| Formula | Space group | Case | Theory | Result |
|---|---|---|---|---|
| Rb3La4BiTiTa4O21 | P21/m | - | DFT-PBEsol | total magnetic moment per atom 0.00 μB per atom |
| WRu7 (0001) surface | P-6m2 | - | DFT-r2SCAN | r²SCAN adsorption energy E_ads of molecularly adsorbed H2O -0.65 eV |
| CaSmPt2 | Amm2 | - | DFT-r2SCAN | crystallographic density Dx 10.51 g/cc; signed distance to the hull of all other phases (positive above) -2 meV/atom; DOS at the Fermi level 0.45 per eV per atom |
| Mg2Rh3Sb2 | R3m | - | r2SCAN+rVV10 | shear modulus 70 GPa; Young's modulus E 180 GPa |
| NiMnF8 | P2_12_12 | - | r2SCAN+rVV10 | crystallographic density Dx 4.09 g/cc; cohesive energy 3.64 eV atom⁻¹ |
| CaGa4O7 | C2/c | - | DFT-r2SCAN | crystallographic density Dx 4.41 g/cc; signed distance to the hull of all other phases (positive above) -2 meV/atom; cohesive energy 5.08 eV atom⁻¹ |
| HfMo2O8 | P4/nnc | (101) surface | DFT-r2SCAN | surface energy per unit area 0.24 J/m2 |
| wurtzite indium antimonide (21-30) surface | - | - | r2SCAN+rVV10 | surface energy per unit area 0.50 J/m2 |